Computed values

Within r²SCAN+rVV10, the (0001) surface plane of ordered W0.5Mo0.5Se2 [P-6m2] (terminated by Se over Mo, from the bulk band edges) is found to have an ionization potential of 5.1 eV.

Within r²SCAN, a Sc_{Si}-Si_{C} pair in 4H-SiC is found to have a metastable (3+/2+) charge transition level above the VBM of 0.56 eV and a metastable (2+/1+) charge transition level above the VBM of 0.45 eV.

In_{Nb} in monoclinic InNbO4 was studied in r²SCAN with HSE06 band edges, where its (1-/2-) charge transition level above the VBM equals 1.64 eV and its (1-/2-) charge transition level below the CBM equals 3.17 eV.

The (010) surface plane of Sn2Nb2O7 [C2/m] (terminated by Sn over 2 O) was studied in r²SCAN, where its tensile surface stress τ averaged over in-plane directions equals 0.8 N/m.

Within r²SCAN with HSE06 band edges, interstitial F in SrYF5 [C2/c] (in the growth that favours it most) is found to have an E_form (EF at midgap) of -0.51 eV.

The (110) surface plane of pseudowollastonite-type SrSiO3 (terminated by a half-occupied layer of Sr over O, from the bulk band edges) was studied in r²SCAN, where its electron affinity (EA) equals 0.8 eV.

Within r²SCAN with HSE06 band edges, La on Ca's site in CaCo2O4 [Pnma] (remark: further charges may be stable) is found to have a number of unpaired spins in charge state +1 of 0.00 and a number of unpaired spins in charge state 0 of 1.

Within r²SCAN with HSE06 band edges, Al_{Si} in TiSiO4 [F-43m] (remark: further charges may be stable) is found to have a free-to-bound emission linewidth at room temperature (electron capture in charge state 0) of 0.76 eV.

The (101) surface of Ca2Bi [I4/mmm] (ending in half a plane of Ca over Ca and Bi) was studied in r²SCAN+rVV10, where its displacement of surface calcium atoms away from the middle of the slab equals 0.23 angstrom.

Within r²SCAN, Ti5MoN6 [C2/m] is found to have a distance between the nearest titanium and nitrogen atoms of 2.07 angstrom and a distance between the nearest molybdenum and nitrogen atoms of 2.17 angstrom.

Within HSE06, Cr_{Mg} in ordered Mg0.25Zn0.75Se [P-43m] is found to have a free-to-bound emission linewidth at room temperature (electron capture in charge state +1) of 0.34 eV.

Within r²SCAN with HSE06 band edges, V_{Ni} in Na2Mg2NiH6 [Pnma] (host decomposition products as atomic reservoirs) is found to have an E_form (EF at midgap) of 0.90 eV.

Within r²SCAN with HSE06 band edges, Y vacancy in Y3CuO6 [P-1] (site 2i at 0.39 0.47 0.73) (remark: further charges may be stable) is found to have a (1-/2-) charge transition level above the VBM of 1.73 eV, a (1-/2-) charge transition level below the CBM of 0.53 eV, a (2-/3-) charge transition level above the VBM of 1.79 eV and a (2-/3-) charge transition level below the CBM of 0.46 eV.

Within HSE06, the (0001) surface plane of B6P [R-3m] (terminated by 3 B over P, 3 B and 3 B, from the bulk band edges) is found to have an ionization potential of 6.8 eV.

Within r²SCAN, the (101) surface plane of Ca11Si4O18S [I4/mmm] (terminated by CaS over Ca, from the bulk band edges) is found to have an ionization potential of 4.7 eV.

Within r²SCAN+rVV10 with HSE06 band edges, V_{O} in Se2O5 [P21/c] (Wyckoff 4e, x = 0.21, y = 0.61, z = 0.88, equilibrated with the competing phases the compound would decompose into) (remark: further charges may be stable; From another starting structure this defect rearranged the whole cell, so a lower form exists, its energies are upper limits, and its levels may be wrong) is found to have an E_form (EF at midgap) of 0.10 eV.

Within r²SCAN with HSE06 band edges, Mg_{Li} in Li5TaO5 [C2/m] (4i site at (0.29, 0, 0.15), under the growth conditions most favorable for the defect) (remark: further charges may be stable) is found to have an E_form (EF at midgap) of -0.94 eV.

In experiments on SnO2 (P42/mnm), the ionisation energy is 7.9 eV. Within HSE06, the (110) surface plane of alpha-PbO2-type SnO2 (terminated by O over Sn, from the bulk band edges) is found to have an ionization potential of 8.8 eV.

The (10-10) surface of BaO [P63/mmc] (ending in BaO over BaO) was studied in r²SCAN+rVV10, where its surface energy σ equals 0.6 J/m^2.

Within r²SCAN, a dilute Mn solute in ScRh6P4 [P-6] (remark: it replaces Rh; with a chemical potential of -0.95 eV for the replaced atom) is found to have a solution energy E_sol (elemental solute reference) of -0.62 eV.

N_{O} in Ba3As2P4O16 [C2/c] (crystallographic site 8f, atomic coordinates (0.16, 0.43, 0.34)) was studied in HSE06, where its (1+/0) charge transition level above the VBM equals 1.69 eV, its donor ionization energy (1+/0) equals 4.48 eV, its acceptor ionization energy (0/1-) equals 1.74 eV and its (0/1-) charge transition level below the CBM equals 4.42 eV.

Ge_{P} in AgP15 [P-1] (2i site at (0.37, 0.55, 0.63)) was studied in HSE06, where its (1+/0) charge transition level above the VBM equals 0.04 eV, its donor ionization energy (1+/0) equals 1.61 eV, its acceptor ionization energy (0/1-) equals 0.63 eV and its (0/1-) charge transition level below the CBM equals 1.02 eV.

Within r²SCAN, the (001) surface plane of La2RhCuZn4 [Amm2] (terminated by a half-occupied layer of La over La, 2 Zn and Rh) is found to have a work function of 2.5 eV.

Within r²SCAN, the (001) surface plane of TaPt3 [Pmmn] (terminated by 2 Pt over TaPt) is found to have a displacement of surface platinum atoms away from the middle of the slab of -0.10 angstrom.

The (100) surface plane of GaTaO4 [C2/m] (terminated by O over Ga, O and O, from the bulk band edges) was studied in HSE06, where its ionization potential equals 8.3 eV.

A V_{Mo}-V_{Mo} pair in 2H-MoS2 was studied in HSE06 (remark: v_Mo–v_Mo(-1) can rearrange into a lower defect; v_Mo–v_Mo can rearrange into a lower defect; the host may rearrange around v_Mo–v_Mo(-1)), where its defect magnetic moment μ in the q = -1 state equals 1 μ_B.

The (010) surface plane of C10H18Cu2N4O10 [P-1] (terminated by a half-occupied layer of H over a half-occupied layer of H and O, from the bulk band edges) was studied in HSE06, where its electron affinity (EA) equals 2.7 eV.

La on Sr's site in Sr2InTaO6 [I4/m] was studied in r²SCAN with HSE06 band edges (remark: further charges may be stable; The perfect crystal gains by a distortion that a defect or a carrier set off in another calculation, so it is probably unstable at 0 K, and these numbers are for the undistorted form), where its (1+/1-) charge transition level above the VBM equals 4.90 eV and its (1+/1-) charge transition level below the CBM equals 1.00 eV.

Within HSE06, Ti on Ga's site next to interstitial O in β-Ga2O3 [C2/m] is found to have a binding energy of the complex for (Ti_{Ga}–O_{i})•• formed from Ti_{Ga}• + O_{i}• (positive means attraction) of -0.50 eV, a binding energy of the complex for (Ti_{Ga}–O_{i})• formed from Ti_{Ga}• + O_{i}× (positive means attraction) of 0.25 eV and a binding energy of the complex for (Ti_{Ga}–O_{i})′ formed from Ti_{Ga}• + O_{i}′′ (positive means attraction) of 1.95 eV.

Zn_{Ga} in CuMg2GaSe4 [I-42m] was studied in r²SCAN with HSE06 band edges (remark: further charges may be stable), where its no-phonon line energy for electron trapping by the defect in charge state 0 equals 1.68 eV, its lattice relaxation energy for electron capture by the 0 charge state equals 0.12 eV, its free-to-bound emission peak (radiative electron capture, initial q = 0) equals 1.56 eV and its free-to-bound emission linewidth at room temperature (electron capture in charge state 0) equals 0.19 eV.

V_{Mg} in ordered Mg0.5Zn0.5Se [R3m] (in the growth regime where the defect forms most readily) was studied in r²SCAN+rVV10 with HSE06 band edges, where its defect formation energy at the valence band maximum (q = +3) equals 1.31 eV, its defect formation energy at the valence band maximum (q = +2) equals 1.28 eV, its defect formation energy at the valence band maximum (q = 0) equals 2.52 eV, its defect formation energy at the valence band maximum (q = -1) equals 2.94 eV and its defect formation energy at the valence band maximum (q = -2) equals 4.54 eV.

Pb6LaO7Br [Cmcm] was studied in r²SCAN+rVV10, where its exfoliation energy per unit area equals 22.0 meV/Å², its per-atom exfoliation energy equals 57 meV/atom and its monolayer ionization potential equals 4.58 eV.